First-principles data

| compound | space group | theory | remark | result |
|---|---|---|---|---|
| Bi2CdO6 | P-31m | MACE-MPA-0 (machine-learned potential) | - | compression modulus 89 GPa |
| AlMoVGe3 | Cm | MACE-MPA-0 (machine-learned potential) | - | V/N 15.1 Å³ per atom |
| Zn2Ba3O5 | Immm | BEEF-vdW | doubtful: it includes the strain energy of another functional's geometry | enthalpy of formation -2.10 eV/atom |
| Al2PtRh2IrMn2 | I-4 | DFT (r2SCAN) | - | ρ 11.36 g/cm^3; mean nearest-neighbour distance 2.606 Å; unit-cell parameter a 6.044 Å; unit cell dimension c 12.12 Å |